First-principles data

Compound & Symmetry & Theory & Result \\
\hline
trigonal CaCo₂P₂ (calcium cobalt phosphide) & P3̄m1 & DFT-r2SCAN & bare intraband plasma frequency ħω_p 4.48 eV; smallest eigenvalue of the unscreened plasma frequency tensor 2.66 eV; lowest bulk plasmon energy 18.33 eV; quasi-static Q_LSPR (−ε1/ε2) at 633 nm 0.29; solar absorptance of an opaque sample 46 %; daylight transmittance of a 10 nm film 30 % \\
monoclinic Ti₃NbB₄ (titanium niobium boride) & Pm & DFT-r2SCAN & bare intraband plasma frequency ħω_p 4.24 eV; smallest eigenvalue of the unscreened plasma frequency tensor 3.05 eV; lowest bulk plasmon energy 21.44 eV; solar absorptance of an opaque sample 48 %; daylight transmittance of a 10 nm film 23 %; width of the photon-energy range with hyperbolic dispersion 0.00 eV \\
tetragonal Hf₅NbSi₄ (hafnium niobium silicide) & P4/m & DFT-r2SCAN & bare intraband plasma frequency ħω_p 3.77 eV; smallest eigenvalue of the unscreened plasma frequency tensor 3.71 eV; lowest bulk plasmon energy 18.69 eV; solar absorptance of an opaque sample 48 %; daylight transmittance of a 10 nm film 26 %; width of the photon-energy range with hyperbolic dispersion 0.00 eV \\
tetragonal ScTiZn₂ intermetallic & P4/mmm & DFT-r2SCAN & bare intraband plasma frequency ħω_p 3.14 eV; lowest bulk plasmon energy 14.08 eV; solar absorptance of an opaque sample 48 %; daylight transmittance of a 10 nm film 25 %; average interband ε₂ between 800 and 2500 nm 24 \\
tetragonal PrOsPO & P4/nmm & DFT-r2SCAN & bare intraband plasma frequency ħω_p 2.99 eV; smallest eigenvalue of the unscreened plasma frequency tensor 0.37 eV; lowest bulk plasmon energy 16.51 eV; solar absorptance of an opaque sample 63 %; daylight transmittance of a 10 nm film 32 %; width of the photon-energy range with hyperbolic dispersion 0.44 eV \\
orthorhombic MgIr₂B₂ (magnesium iridium boride) & Fddd & DFT-r2SCAN & bare intraband plasma frequency ħω_p 2.15 eV; smallest eigenvalue of the unscreened plasma frequency tensor 1.10 eV; lowest bulk plasmon energy 19.70 eV; solar absorptance of an opaque sample 54 %; daylight transmittance of a 10 nm film 33 %; width of the photon-energy range with hyperbolic dispersion 0.45 eV \\
hexagonal ZrFe₄B (zirconium iron boride) & P6/mmm & DFT-r2SCAN & bare intraband plasma frequency ħω_p 3.76 eV; smallest eigenvalue of the unscreened plasma frequency tensor 3.46 eV; lowest bulk plasmon energy 9.53 eV; quasi-static Q_LSPR (−ε1/ε2) at 633 nm 0.04; solar absorptance of an opaque sample 39 %; daylight transmittance of a 10 nm film 20 % \\
tetragonal Sr₂RhPt₃In₄ intermetallic & P4̄m2 & DFT-r2SCAN & bare intraband plasma frequency ħω_p 3.95 eV; smallest eigenvalue of the unscreened plasma frequency tensor 3.49 eV; lowest bulk plasmon energy 11.37 eV; quasi-static Q_LSPR (−ε1/ε2) at 633 nm 0.61; solar absorptance of an opaque sample 35 %; daylight transmittance of a 10 nm film 34 % \\
orthorhombic Cu₂Ag₃Au₃ intermetallic & Immm & DFT-r2SCAN & bare intraband plasma frequency ħω_p 8.02 eV; smallest eigenvalue of the unscreened plasma frequency tensor 7.73 eV; quasi-static Q_LSPR (−ε1/ε2) at 633 nm 3.4; solar absorptance of an opaque sample 18 %; daylight transmittance of a 10 nm film 51 %; width of the photon-energy range with hyperbolic dispersion 0.00 eV \\
hexagonal LaNi₃Ga₂ intermetallic & P6/mmm & DFT-r2SCAN & bare intraband plasma frequency ħω_p 3.86 eV; smallest eigenvalue of the unscreened plasma frequency tensor 2.54 eV; lowest bulk plasmon energy 13.90 eV; quasi-static Q_LSPR (−ε1/ε2) at 633 nm 0.20; solar absorptance of an opaque sample 41 %; daylight transmittance of a 10 nm film 26 % \\
Cr2CoB2 & P4/mbm & DFT-r2SCAN & bare intraband plasma frequency ħω_p 2.91 eV; smallest eigenvalue of the unscreened plasma frequency tensor 2.75 eV; lowest bulk plasmon energy 12.36 eV; solar absorptance of an opaque sample 44 %; daylight transmittance of a 10 nm film 19 %; width of the photon-energy range with hyperbolic dispersion 0.00 eV \\
orthorhombic Mg₈Pd₂Sn₃ intermetallic & Cmmm & DFT-r2SCAN & bare intraband plasma frequency ħω_p 4.08 eV; smallest eigenvalue of the unscreened plasma frequency tensor 2.69 eV; lowest bulk plasmon energy 12.07 eV; quasi-static Q_LSPR (−ε1/ε2) at 633 nm 0.58; solar absorptance of an opaque sample 31 %; daylight transmittance of a 10 nm film 20 % \\
monoclinic ScPdAu₆ intermetallic & C2/m & DFT-r2SCAN & bare intraband plasma frequency ħω_p 4.92 eV; smallest eigenvalue of the unscreened plasma frequency tensor 4.55 eV; quasi-static Q_LSPR (−ε1/ε2) at 633 nm 0.08; solar absorptance of an opaque sample 39 %; daylight transmittance of a 10 nm film 27 %; width of the photon-energy range with hyperbolic dispersion 0.00 eV \\
hexagonal Ti₆GaAl intermetallic & P6̄m2 & DFT-r2SCAN & bare intraband plasma frequency ħω_p 1.60 eV; smallest eigenvalue of the unscreened plasma frequency tensor 1.41 eV; lowest bulk plasmon energy 16.22 eV; solar absorptance of an opaque sample 41 %; daylight transmittance of a 10 nm film 20 %; width of the photon-energy range with hyperbolic dispersion 0.00 eV \\
tetragonal HfIr₄Zn₂Ga intermetallic & P4/mmm & DFT-r2SCAN & bare intraband plasma frequency ħω_p 4.91 eV; smallest eigenvalue of the unscreened plasma frequency tensor 4.78 eV; lowest bulk plasmon energy 19.21 eV; solar absorptance of an opaque sample 48 %; daylight transmittance of a 10 nm film 24 %; width of the photon-energy range with hyperbolic dispersion 0.00 eV \\
cubic Y₆Mg₂₃Ga intermetallic & Fm3̄m & DFT-r2SCAN & bare intraband plasma frequency ħω_p 2.50 eV; lowest bulk plasmon energy 11.41 eV; quasi-static Q_LSPR (−ε1/ε2) at 633 nm 0.43; solar absorptance of an opaque sample 30 %; daylight transmittance of a 10 nm film 21 %; average interband ε₂ between 800 and 2500 nm 57 \\
hexagonal CaRh₃SnGe (calcium rhodium tin germanide) & P6̄m2 & DFT-r2SCAN & bare intraband plasma frequency ħω_p 4.91 eV; smallest eigenvalue of the unscreened plasma frequency tensor 2.80 eV; lowest bulk plasmon energy 14.82 eV; quasi-static Q_LSPR (−ε1/ε2) at 633 nm 0.54; solar absorptance of an opaque sample 39 %; daylight transmittance of a 10 nm film 35 % \\
orthorhombic Ca₂MgIr₂Al intermetallic & Ibam & DFT-r2SCAN & bare intraband plasma frequency ħω_p 3.25 eV; smallest eigenvalue of the unscreened plasma frequency tensor 2.43 eV; lowest bulk plasmon energy 7.98 eV; quasi-static Q_LSPR (−ε1/ε2) at 633 nm 0.34; solar absorptance of an opaque sample 41 %; daylight transmittance of a 10 nm film 27 % \\
Ba2AuIn2 & C2/m & DFT-r2SCAN & bare intraband plasma frequency ħω_p 2.89 eV; smallest eigenvalue of the unscreened plasma frequency tensor 1.86 eV; lowest bulk plasmon energy 9.28 eV; quasi-static Q_LSPR (−ε1/ε2) at 633 nm 0.05; solar absorptance of an opaque sample 47 %; daylight transmittance of a 10 nm film 38 % \\
orthorhombic Ca₄IrSn₈ intermetallic & Pmm2 & DFT-r2SCAN & bare intraband plasma frequency ħω_p 3.58 eV; smallest eigenvalue of the unscreened plasma frequency tensor 2.08 eV; lowest bulk plasmon energy 12.89 eV; quasi-static Q_LSPR (−ε1/ε2) at 633 nm 0.81; solar absorptance of an opaque sample 33 %; daylight transmittance of a 10 nm film 31 % \\
monoclinic Ti₃IrGa₂ intermetallic & C2/c & DFT-r2SCAN & bare intraband plasma frequency ħω_p 2.24 eV; smallest eigenvalue of the unscreened plasma frequency tensor 2.13 eV; lowest bulk plasmon energy 16.20 eV; solar absorptance of an opaque sample 43 %; daylight transmittance of a 10 nm film 19 %; width of the photon-energy range with hyperbolic dispersion 0.00 eV \\
tetragonal VRu₂Rh intermetallic & P4/mmm & DFT-r2SCAN & bare intraband plasma frequency ħω_p 7.11 eV; lowest bulk plasmon energy 9.88 eV; quasi-static Q_LSPR (−ε1/ε2) at 633 nm 0.12; solar absorptance of an opaque sample 26 %; daylight transmittance of a 10 nm film 6 %; width of the photon-energy range with hyperbolic dispersion 0.00 eV \\
trigonal AgSeF₆ & P312 & DFT-r2SCAN & bare intraband plasma frequency ħω_p 2.13 eV; smallest eigenvalue of the unscreened plasma frequency tensor 1.88 eV; lowest bulk plasmon energy 1.88 eV; onset of interband transitions 0.85 eV; width of the transparent window on the high-energy side of the plasmon 2.47 eV; solar absorptance of an opaque sample 78 % \\
tetragonal Sr₂MgRh₄As₃ (strontium magnesium rhodium arsenide) & P4̄m2 & DFT-r2SCAN & bare intraband plasma frequency ħω_p 3.29 eV; lowest bulk plasmon energy 14.35 eV; solar absorptance of an opaque sample 45 %; daylight transmittance of a 10 nm film 30 %; width of the photon-energy range with hyperbolic dispersion 0.00 eV; average interband ε₂ between 800 and 2500 nm 32 \\
orthorhombic ZrPd₂In₂ intermetallic & Pmmn & DFT-r2SCAN & bare intraband plasma frequency ħω_p 3.84 eV; smallest eigenvalue of the unscreened plasma frequency tensor 2.01 eV; lowest bulk plasmon energy 12.13 eV; quasi-static Q_LSPR (−ε1/ε2) at 633 nm 0.19; solar absorptance of an opaque sample 44 %; daylight transmittance of a 10 nm film 27 % \\
tetragonal HoMn₂Si₂ (holmium manganese silicide) & I4/mmm & DFT-r2SCAN & bare intraband plasma frequency ħω_p 3.35 eV; smallest eigenvalue of the unscreened plasma frequency tensor 3.21 eV; lowest bulk plasmon energy 17.33 eV; solar absorptance of an opaque sample 48 %; daylight transmittance of a 10 nm film 28 %; width of the photon-energy range with hyperbolic dispersion 0.00 eV \\
rhombohedral Ta₂Nb₂Mo₃ intermetallic & R3̄m & DFT-r2SCAN & bare intraband plasma frequency ħω_p 7.29 eV; smallest eigenvalue of the unscreened plasma frequency tensor 7.14 eV; lowest bulk plasmon energy 10.99 eV; quasi-static Q_LSPR (−ε1/ε2) at 633 nm 0.16; solar absorptance of an opaque sample 32 %; daylight transmittance of a 10 nm film 16 % \\
tetragonal CaAuZnSi₂ (calcium gold zinc silicide) & I4̄m2 & DFT-r2SCAN & bare intraband plasma frequency ħω_p 5.06 eV; smallest eigenvalue of the unscreened plasma frequency tensor 4.51 eV; lowest bulk plasmon energy 14.89 eV; solar absorptance of an opaque sample 48 %; daylight transmittance of a 10 nm film 30 %; width of the photon-energy range with hyperbolic dispersion 0.00 eV \\
tetragonal Y₂Ni₃GaSi₄ (yttrium nickel gallium silicide) & P4̄m2 & DFT-r2SCAN & bare intraband plasma frequency ħω_p 4.69 eV; smallest eigenvalue of the unscreened plasma frequency tensor 2.82 eV; lowest bulk plasmon energy 17.14 eV; solar absorptance of an opaque sample 46 %; daylight transmittance of a 10 nm film 25 %; width of the photon-energy range with hyperbolic dispersion 0.00 eV \\
hexagonal Nb₄CuC₂S & P6̄m2 & DFT-r2SCAN & bare intraband plasma frequency ħω_p 3.21 eV; smallest eigenvalue of the unscreened plasma frequency tensor 2.95 eV; lowest bulk plasmon energy 21.50 eV; quasi-static Q_LSPR (−ε1/ε2) at 633 nm 0.10; solar absorptance of an opaque sample 40 %; daylight transmittance of a 10 nm film 26 % \\
In5Bi & C2/m & DFT-r2SCAN & bare intraband plasma frequency ħω_p 7.71 eV; smallest eigenvalue of the unscreened plasma frequency tensor 7.19 eV; lowest bulk plasmon energy 11.22 eV; quasi-static Q_LSPR (−ε1/ε2) at 633 nm 1.2; solar absorptance of an opaque sample 16 %; daylight transmittance of a 10 nm film 13 % \\
tetragonal Mg₂Ag₉In intermetallic & P4/mmm & DFT-r2SCAN & bare intraband plasma frequency ħω_p 7.43 eV; smallest eigenvalue of the unscreened plasma frequency tensor 6.67 eV; lowest bulk plasmon energy 7.36 eV; quasi-static Q_LSPR (−ε1/ε2) at 633 nm 3.7; solar absorptance of an opaque sample 15 %; daylight transmittance of a 10 nm film 47 % \\